Crystal  Symmetry  Functional  Result
Y6Ag5  Immm  r²SCAN  dNN(Y–Ag) 3.08 angstrom
BaEu₂CoO₅  No. 71  r2SCAN+U  dNN(Co–O) 1.89 angstrom; dNN(Eu–O) 2.33 angstrom; dNN(Ba–O) 2.94 angstrom
BaFeF₅  No. 15  r2SCAN+U  dNN(Fe–F) 1.91 angstrom; dNN(Ba–F) 2.69 angstrom
Zr₆CuO  No. 2  r²SCAN  dNN(Zr–O) 2.21 angstrom; dNN(Zr–Cu) 2.63 angstrom
Ba₂YMoO₆  No. 12  r2SCAN+U  dNN(Mo–O) 1.91 angstrom; dNN(Y–O) 2.23 angstrom; dNN(Ba–O) 2.84 angstrom
MnCoNiZn  F-43m  r²SCAN  dNN(Co–Zn) 2.48 angstrom; dNN(Mn–Co) 2.48 angstrom; dNN(Mn–Ni) 2.48 angstrom
Zr₄Nb₂Au₃C₃  No. 15  r²SCAN  dNN(Nb–C) 2.16 angstrom; dNN(Zr–C) 2.32 angstrom; NN Au–Au separation 2.92 angstrom
YAg₃  No. 59  r²SCAN  NN Ag–Ag separation 2.89 angstrom; dNN(Y–Ag) 3.01 angstrom
UMoO₆ (uranyl molybdate)  No. 14  r²SCAN  dNN(Mo–O) 1.76 angstrom; dNN(U–O) 1.77 angstrom
(NH4)4(HTeOF3)(HTeSO5F3)(SO4)  P1  r2SCAN+rVV10  dNN(H–O) 0.99 angstrom; dNN(N–H) 1.02 angstrom; dNN(S–O) 1.46 angstrom; dNN(H–F) 1.89 angstrom; dNN(Te–F) 1.90 angstrom; dNN(Te–O) 1.90 angstrom
ScNbO₄ (scandium niobate)  No. 65  r²SCAN  dNN(Nb–O) 1.95 angstrom; dNN(Sc–O) 2.08 angstrom
Mg₃(SO₄)₂(OH)₂  No. 96  r²SCAN  dNN(H–O) 0.97 angstrom; dNN(S–O) 1.46 angstrom; dNN(Mg–O) 2.02 angstrom
Rb₂Nd₂NpS₆  No. 12  r2SCAN+rVV10  dNN(Np–S) 2.70 angstrom; dNN(Nd–S) 2.84 angstrom; dNN(Rb–S) 3.34 angstrom
Mg₂Pt₅B  No. 107  r²SCAN  dNN(Pt–B) 2.05 angstrom; dNN(Mg–Pt) 2.80 angstrom
Sc₂NiIr₅B₂  No. 127  r²SCAN  dNN(Ir–B) 2.17 angstrom; dNN(Ni–Ir) 2.59 angstrom; dNN(Sc–B) 2.60 angstrom
C₆H₇O₃F  No. 1  r2SCAN+rVV10  dNN(C–H) 1.09 angstrom; dNN(C–F) 1.39 angstrom; dNN(C–O) 1.42 angstrom
ErRhSi  No. 62  r²SCAN  dNN(Rh–Si) 2.45 angstrom; dNN(Er–Si) 2.93 angstrom
Na₂Y₃AgSe₆  No. 12  r2SCAN+rVV10  dNN(Y–Se) 2.86 angstrom; dNN(Ag–Se) 2.95 angstrom; dNN(Na–Se) 2.96 angstrom
C7H12AgBrN2O7S  P-1  r2SCAN+rVV10  dNN(C–Br) 1.90 angstrom; dNN(Ag–N) 2.15 angstrom
CsAgBe₂F₆  No. 15  r²SCAN  dNN(Be–F) 1.51 angstrom; dNN(Ag–F) 2.38 angstrom; dNN(Cs–F) 2.96 angstrom
Cs₃Hg₂Cl₇  No. 139  r2SCAN+rVV10  dNN(Hg–Cl) 2.60 angstrom; dNN(Cs–Cl) 3.43 angstrom
KInF₃  No. 12  r²SCAN  dNN(In–F) 2.08 angstrom; dNN(K–F) 2.56 angstrom
SrMg₉Pt₂  No. 141  r²SCAN  dNN(Mg–Pt) 2.79 angstrom; NN Mg–Mg separation 2.88 angstrom; dNN(Sr–Mg) 3.69 angstrom
Mg₅Pd₂  No. 72  r²SCAN  dNN(Mg–Pd) 2.69 angstrom